First-principles data

Task: estimate the DFT-HSE06 result for InGa3Ge4O14 (R-3m) (remark: doubtful: the cell and its end members may not have kept one structure).
Answer: mixing enthalpy with respect to Fd-3m In2Ge2O7 and Fd-3m Ga2Ge2O7 -2.332 meV per atom